Q: What does r2SCAN meta-GGA give for Fe1 Mn2 N1 Zn1(100) surface (#123)?
A: The surface energy per unit area is 1.4 J m-2.

Q: What does r²SCAN+rVV10 give for As2 Cu1 K5(0001) surface (#194)?
A: The surface energy per unit area is 0.3 J m-2.

Q: What does r2SCAN meta-GGA give for Ga1 N2 Ti4(001) surface (#63)?
A: The surface energy per unit area is 2.2 J m-2.

Q: What does r2SCAN meta-GGA give for Fe1 Mn1(111) surface (#51) (remark: perhaps lowered by a distortion)?
A: The surface energy per unit area is 1.7 J m-2.

Q: What does r2SCAN meta-GGA give for Ge1 Si1 Zr3(130) surface (#65)?
A: The surface energy per unit area is 2.2 J m-2.

Q: What does r2SCAN meta-GGA give for Ag1 Sn3 Sr3(001) surface (#12)?
A: The surface energy per unit area is 0.6 J m-2.

Q: What does r2SCAN meta-GGA give for C2 Ga1 Zr3(20-21) surface (#194)?
A: The surface energy per unit area is 2.0 J m-2.

Task: estimate the r2SCAN meta-GGA result for the (11-20) surface of Sr24Hf5SiO36 (P-3).
Answer: surface energy per unit area 0.8 J m-2

Q: What does r2SCAN meta-GGA give for NiAs-type IrSb(20-21) surface?
A: The surface energy per unit area is 1.0 J m-2.

Task: estimate the DFT (PBEsol) result for As1 In1 Pd5(101) surface (#123).
Answer: surface energy per unit area 1.5 J m-2

Task: estimate the r2SCAN meta-GGA result for perovskite lanthanum rhodium oxide(011) surface.
Answer: surface energy per unit area 1.7 J m-2

Task: estimate the r²SCAN+rVV10 result for the (010) surface of YPSe4 (P-1).
Answer: surface energy per unit area 0.2 J m-2